Simulation summary

According to HSE06, cubic CdHfF$_{6}$ (No. 225) has a ΔH$_{f}$ of -3.37 eV per atom.
At the r2SCAN+U fit to orders, Monte Carlo level, MnFeF5 (C2221) (transition: Néel) shows a Néel point from a spin-model fit to magnetic orders of 177 K.
According to r²SCAN, LaAu2GaSi (I4mm) has a shear modulus of elasticity of 46.3 GPa and a tensile modulus of 121 GPa.
At the r²SCAN level, tetragonal Ti$_{5}$MoSb$_{2}$ (No. 132) shows a D$_{calc}$ of 6.92 g/cm^3, a decomposition energy (negative if stable) of 54 meV per atom, a cohesive energy of 4.66 eV per atom and a Fermi-level density of states of 0.72 per eV per atom.
According to HSE06, monoclinic CaBeCO$_{2}$F$_{4}$ (No. 5) has a computed smallest direct gap of 8.72 eV.
At the PBE level, orthorhombic YCo$_{2}$BeB$_{5}$ (No. 44) shows a net magnetic moment μ of 0.00 μB/atom.
At the RPBE against the same mixture level, rhombohedral CoSnO$_{3}$ (No. 148) (compare: mixture) shows an E$_{RPBE}$(compound) − E$_{RPBE}$(competing-phase mixture) of 144 meV per atom.
According to r²SCAN, TcOF2 (Cc) has a maximum altermagnetic spin splitting of 0.11 eV, an average altermagnetic spin splitting of 0.023 eV and an altermagnetic (AM) stabilisation energy ΔE = min(E$_{non}$-AM) − min(E$_{AM}$) of 5.6 meV per magnetic atom.
According to HSE06, orthorhombic BaThO$_{3}$ (No. 74) has a computed smallest direct gap of 5.10 eV.
According to r2SCAN+rVV10, rhombohedral LiSbF$_{6}$ (No. 148) has a shear modulus of elasticity of 24 GPa and a tensile modulus of 56 GPa.
According to r2SCAN+U+rVV10, MnF2·H2O (Amm2) has a computed bandgap of 3.50 eV.
According to r²SCAN, Li5Mn2NbO8 (I4/m) has a maximum local magnetic moment of 3.23 μB, a saturation magnetisation μ_0M_s of 0.00 T and a magnetic energy difference ΔE = E$_{other}$ − E$_{FM}$ (lowest-energy other order) of -49 meV per magnetic atom.
At the r²SCAN level, gamma-MoC shows a ΔH$_{f}$ of -0.16 eV per atom. In the lab, MoC (P-6m2) shows a formation enthalpy of -8.4 kJ/mol (simple hexagonal, 298 K).
At the r²SCAN level, hexagonal NaCu$_{3}$S$_{3}$ (No. 187) (remark: the magnetic order is undecided) shows a maximum local magnetic moment of 0.34 μB, a saturation magnetisation μ_0M_s of 0.09 T and a magnitude of the spin polarization at the Fermi level of 5 %.
According to r2SCAN+U, monoclinic FeAsO$_{4}$ (No. 7) has a computed smallest direct gap of 3.38 eV.
According to r2SCAN+U+rVV10, Pb3FeAs8O24 (C2/m) (remark: the magnetic order is undecided) has a net magnetic moment μ of 0.00 μB/atom.